Simulation summary

Q: What does CHGNet 0.3.0 (machine-learned potential) give for the (0001) surface of corundum-type In2O3 (space group R-3c) (4.9 Å film)?
A: The E_surf is 0.76 J/m2.

Q: What does DFT-PBEsol give for the (0001) facet of omega-zirconium (space group P6/mmm, hexagonal) (14.5 Å thin film)?
A: The E_surf is 2.21 J/m2.
As measured, Zr (α (hcp), P63/mmc) has a mean surface energy of 1.9 J/m².

Q: What does SevenNet-0 (machine-learned potential) give for the (100) facet of Zr4AgCu (space group C2/m, monoclinic) (11.4 Å thin film)?
A: The E_surf is 1.80 J/m2.

Q: What does DFT-PBE give for the (100) facet of Ag2PAs2Br (space group Pmn21, orthorhombic) (5.6 Å thin film) (remark: doubtful: the cells may differ in a second way, such as a distortion that only some of them made, so their differences needn't come from the stated change)?
A: The E_surf is 0.12 J/m2.